* GaZnHfSc (space group P4mm): r2SCAN states at Fermi level with spin-orbit coupling 0.25 per eV per atom
* Ba6Bi2PTe (space group P21/c): r2SCAN+rVV10 states at Fermi level with spin-orbit coupling 0.30 per eV per atom